1. TiMoN2 in Imm2, -2.4% biaxial strain in the (001) plane: r2SCAN meta-GGA longest Ti bond length in the first coordination shell 2.156 Å, strain perpendicular to the (001) plane 1.150 %